{"compound": "B₅SbAs₄", "space_group": "R3m, No. 160", "system": "(112̄0) surface plane, 3.4 Å slab", "method": "r²SCAN", "average distance from each atom to its closest neighbor [Å]": 1.994, "film thickness (nucleus to nucleus) [Å]": 2.534, "minimum nearest-neighbour distance [Å]": 1.963}
{"compound": "Ba₄Rh₂AuZn", "space_group": "P6̄m2, No. 187", "system": "(112̄0) surface plane, 11.3 Å slab", "method": "r²SCAN", "average distance from each atom to its closest neighbor [Å]": 2.824, "film thickness (nucleus to nucleus) [Å]": 9.592, "minimum nearest-neighbour distance [Å]": 2.434}
{"compound": "ZrAg₄", "space_group": "I4/m, No. 87", "system": "(110) surface plane, 18.5 Å slab", "method": "r²SCAN", "average distance from each atom to its closest neighbor [Å]": 2.897, "film thickness (nucleus to nucleus) [Å]": 17.68, "minimum nearest-neighbour distance [Å]": 2.872}
{"compound": "Th₂Pd₂In", "space_group": "P4/mbm, No. 127", "system": "(100) surface plane, 7.8 Å slab", "method": "r²SCAN", "average distance from each atom to its closest neighbor [Å]": 2.899, "film thickness (nucleus to nucleus) [Å]": 6.191, "minimum nearest-neighbour distance [Å]": 2.806}
{"compound": "Ca2MgS3", "space_group": "P-3m1", "system": "(11-20) surface, 9.7 Å film", "method": "HSE06", "average distance from each atom to its closest neighbor [Å]": 2.643, "film thickness (nucleus to nucleus) [Å]": 8.092, "minimum nearest-neighbour distance [Å]": 2.449}
{"compound": "hexagonal Ti₃Sn", "system": "(101̄1) surface plane, 3.4 Å slab", "method": "r²SCAN", "average distance from each atom to its closest neighbor [Å]": 2.645, "film thickness (nucleus to nucleus) [Å]": 2.376, "minimum nearest-neighbour distance [Å]": 2.442}
{"compound": "Rh₄Pt₅Zn", "space_group": "P4/mmm, No. 123", "system": "(110) surface plane, 5.8 Å slab", "method": "r²SCAN", "average distance from each atom to its closest neighbor [Å]": 2.653, "film thickness (nucleus to nucleus) [Å]": 4.365, "minimum nearest-neighbour distance [Å]": 2.590}
{"compound": "Hf₃NbCN₂", "space_group": "Imm2, No. 44", "system": "(010) surface plane, 4.5 Å slab", "method": "r²SCAN", "average distance from each atom to its closest neighbor [Å]": 2.203, "film thickness (nucleus to nucleus) [Å]": 2.642, "minimum nearest-neighbour distance [Å]": 2.142}
{"compound": "Nb2Pt", "space_group": "I4/mcm", "system": "(101) surface, 10.0 Å film", "method": "r²SCAN", "average distance from each atom to its closest neighbor [Å]": 2.645, "film thickness (nucleus to nucleus) [Å]": 8.430, "minimum nearest-neighbour distance [Å]": 2.586}
{"compound": "HfAuN", "system": "(010) film, about 10 Å thick (on the ordered crystal's own axes), with Ag for the outermost Au", "method": "PBEsol", "average distance from each atom to its closest neighbor [Å]": 2.286, "z_max − z_min of the atomic positions [Å]": 8.192, "nearest-neighbor distance between a substituted site and the rest of the film [Å]": 2.738}
{"compound": "MoRu3Al2", "space_group": "P4/mmm", "system": "(110) surface, 6.3 Å film", "method": "r²SCAN", "average distance from each atom to its closest neighbor [Å]": 2.561, "film thickness (nucleus to nucleus) [Å]": 4.392, "minimum nearest-neighbour distance [Å]": 2.518}
{"compound": "Tl₅BiTe₄", "space_group": "C2/m, No. 12", "system": "(110) surface plane, 8.8 Å slab", "method": "HSE06", "average distance from each atom to its closest neighbor [Å]": 3.082, "film thickness (nucleus to nucleus) [Å]": 8.144, "minimum nearest-neighbour distance [Å]": 2.875}
{"compound": "TiIn", "space_group": "Pmma, No. 51", "system": "(100) surface plane, 9.7 Å slab", "method": "r²SCAN", "average distance from each atom to its closest neighbor [Å]": 2.843, "film thickness (nucleus to nucleus) [Å]": 7.652, "minimum nearest-neighbour distance [Å]": 2.727}
{"compound": "MgMn₂O₈", "space_group": "P3̄m1, No. 164", "system": "atomically thin sheet, number of layers: 3", "method": "r2SCAN+D3(BJ)", "average distance from each atom to its closest neighbor [Å]": 1.628, "z_max − z_min of the atomic positions [Å]": 18.02, "average layer-to-layer distance [Å]": 5.737}
{"compound": "ZnVO3", "space_group": "P-1", "system": "(001) surface, 19.9 Å film", "method": "HSE06", "average distance from each atom to its closest neighbor [Å]": 1.806, "film thickness (nucleus to nucleus) [Å]": 18.76, "minimum nearest-neighbour distance [Å]": 1.656}
{"compound": "Hf₄NbN₅", "space_group": "I4/m, No. 87", "system": "(001) surface plane, 6.7 Å slab", "method": "r²SCAN", "average distance from each atom to its closest neighbor [Å]": 2.173, "film thickness (nucleus to nucleus) [Å]": 4.766, "minimum nearest-neighbour distance [Å]": 2.013}
{"compound": "Ca₂RuGa₃", "space_group": "P6₃/mmc, No. 194", "system": "(101̄0) surface plane, 9.5 Å slab", "method": "r²SCAN", "average distance from each atom to its closest neighbor [Å]": 2.738, "film thickness (nucleus to nucleus) [Å]": 7.910, "minimum nearest-neighbour distance [Å]": 2.567}
{"compound": "MgBrAt", "space_group": "C2/m, No. 12", "system": "atomically thin sheet, number of layers: 2", "method": "HSE06+D3", "average distance from each atom to its closest neighbor [Å]": 2.775, "z_max − z_min of the atomic positions [Å]": 10.61, "average layer-to-layer distance [Å]": 6.997}
{"compound": "Ti₃In", "space_group": "Pm3̄m, No. 221", "system": "(111) surface plane, 4.7 Å slab", "method": "r²SCAN", "average distance from each atom to its closest neighbor [Å]": 2.724, "film thickness (nucleus to nucleus) [Å]": 3.071, "minimum nearest-neighbour distance [Å]": 2.647}
{"compound": "KPbBi", "space_group": "P6₃mc, No. 186", "system": "(112̄0) surface plane, 9.3 Å slab", "method": "r²SCAN", "average distance from each atom to its closest neighbor [Å]": 3.183, "film thickness (nucleus to nucleus) [Å]": 8.413, "minimum nearest-neighbour distance [Å]": 3.016}
{"compound": "Ca₄Al₂N", "system": "slab cut parallel to the (110) plane, ~8 Å thick, indexed on the ordered crystal's axes, outermost Ca replaced by Mg", "method": "PBEsol", "average distance from each atom to its closest neighbor [Å]": 2.386, "z_max − z_min of the atomic positions [Å]": 6.591, "nearest-neighbor distance between a substituted site and the rest of the film [Å]": 2.027}
{"compound": "PdAuAl₄", "system": "slab cut parallel to the (101) plane, approx. thickness: 14 Å, orientation: {111} (parent cubic basis), substitution: In for outermost Al", "method": "PBEsol", "average distance from each atom to its closest neighbor [Å]": 2.560, "z_max − z_min of the atomic positions [Å]": 12.75, "nearest-neighbor distance between a substituted site and the rest of the film [Å]": 2.680}
{"compound": "InSn₂Te₃", "space_group": "P3̄m1, No. 164", "system": "(112̄0) surface plane, 4.4 Å slab", "method": "r²SCAN", "average distance from each atom to its closest neighbor [Å]": 2.931, "film thickness (nucleus to nucleus) [Å]": 2.517, "minimum nearest-neighbour distance [Å]": 2.914}
{"compound": "La₂RhPtP₂", "space_group": "P6̄m2, No. 187", "system": "(112̄0) surface plane, 6.2 Å slab", "method": "r²SCAN", "average distance from each atom to its closest neighbor [Å]": 2.565, "film thickness (nucleus to nucleus) [Å]": 4.425, "minimum nearest-neighbour distance [Å]": 2.232}
{"compound": "Fe₃Co₃Ni", "space_group": "R3m, No. 160", "system": "(112̄0) surface plane, 6.2 Å slab", "method": "PBEsol", "average distance from each atom to its closest neighbor [Å]": 2.365, "film thickness (nucleus to nucleus) [Å]": 5.122, "minimum nearest-neighbour distance [Å]": 2.301}
{"compound": "Nb2Sn3", "space_group": "Cmce", "system": "(001) surface, 10.6 Å film", "method": "r²SCAN", "average distance from each atom to its closest neighbor [Å]": 2.802, "film thickness (nucleus to nucleus) [Å]": 10.25, "minimum nearest-neighbour distance [Å]": 2.589}
{"compound": "VWRu", "system": "(100) film, about 8 Å thick, with Fe for the outermost Ru", "method": "PBEsol", "average distance from each atom to its closest neighbor [Å]": 2.468, "z_max − z_min of the atomic positions [Å]": 5.895, "nearest-neighbor distance between a substituted site and the rest of the film [Å]": 2.384}
{"compound": "Ru₂Al₃", "space_group": "I4/mmm, No. 139", "system": "(101) surface plane, 9.0 Å slab", "method": "r²SCAN", "average distance from each atom to its closest neighbor [Å]": 2.501, "film thickness (nucleus to nucleus) [Å]": 8.072, "minimum nearest-neighbour distance [Å]": 2.435}
{"compound": "SrLaGe₄", "space_group": "I4̄m2, No. 119", "system": "(100) surface plane, 11.2 Å slab", "method": "PBEsol", "average distance from each atom to its closest neighbor [Å]": 2.688, "film thickness (nucleus to nucleus) [Å]": 9.559, "minimum nearest-neighbour distance [Å]": 2.406}
{"compound": "GeS2", "space_group": "Fdd2", "system": "(010) surface, 15.0 Å film", "method": "r²SCAN", "average distance from each atom to its closest neighbor [Å]": 2.228, "film thickness (nucleus to nucleus) [Å]": 13.65, "minimum nearest-neighbour distance [Å]": 2.204}
{"compound": "Ag4Cu", "system": "(0001) film, about 11 Å thick ({111} on the underlying cubic axes), with Au for the outermost Ag", "method": "PBEsol", "average distance from each atom to its closest neighbor [Å]": 2.721, "z_max − z_min of the atomic positions [Å]": 8.988, "nearest-neighbor distance between a substituted site and the rest of the film [Å]": 2.902}
{"compound": "LaRuIn₄", "system": "slab cut parallel to the (001) plane, ~15 Å thick, indexed on the ordered crystal's axes, outermost In replaced by Ga", "method": "PBEsol", "average distance from each atom to its closest neighbor [Å]": 2.786, "z_max − z_min of the atomic positions [Å]": 12.56, "nearest-neighbor distance between a substituted site and the rest of the film [Å]": 2.709}